DFT results

| compound | case | theory | remark | result |
|---|---|---|---|---|
| bare (110) face of copper | reaction [C6H5N]H* + Hf(NMe2)4 → [C6H5N]Hf(NMe2)3* + HNMe2 (Hf(NMe2)4 = tetrakis(dimethylamido)hafnium) at a full inhibitor layer of aniline (bound by aniline → C6H6N* + ½ H2; 3.7 per nm²), 1.08 nm² periodic slab, gas held at 10 Pa | transition-state theory on optB88-vdW//r2SCAN+rVV10 | not checked against measurements; a lower path may exist; an unconfirmed saddle; the separated products may be too high; with estimated vibrations | log10 of the net rate per site in s⁻¹, ignoring competing reactions (150 °C) -17.1; log10 of the net rate per site in s⁻¹, ignoring competing reactions (250 °C) -14.8; log10 of the net rate per site in s⁻¹, ignoring competing reactions (350 °C) -13.3 |
| bare (0001) face of ruthenium | reaction Ru(tmm)(CO)3 → C7H5O3Ru* + H* (by C-H scission; Ru(tmm)(CO)3 = tricarbonyl(trimethylenemethane)ruthenium) at a full inhibitor layer of (dimethylamino)dimethyl(octyl)silane (bound by SiMe2(nOct)(NMe2) → SiC12H28N* + ½ H2; 1.9 per nm²), 1.57 nm² periodic slab model | r2SCAN+rVV10 | an unconfirmed saddle | reacting C-H distance at the transition state 1.56 Å; reacting H-Ru distance at the transition state 1.70 Å; reacting C-Ru distance at the transition state 2.06 Å |